With revPBE+D3, we obtain for tetragonal SrCaPBr(110) [P4/mmm] (9.2 Å slab) (remark: doubtful: it includes the strain energy of another functional's geometry) a surface energy per unit area of 0.45 J/m².

Calculations on a neutral W-on-Ti antisite defect (WTi) (site 2 of 2) in monoclinic TiWN2 [Cm] (relative to the pure elements, supercell of 24 atoms) with MS2 (remark: doubtful: it includes the strain energy of another functional's geometry) yield a formation enthalpy of 2.68 eV.

Calculations on the (001) surface of Al4GeO8 [C2/m] (7.6 Å film) with HSE06@PBE yield an ionization energy of 7.88 eV.

With PBEsol, we obtain for an O atom occupying a N lattice site (ON) (next to 6 Zr) in cubic HfZr3N4 [Pm-3m] (1 out of 32) a density of states within about 0.4 eV of the Fermi energy of 0.311 states/eV per atom.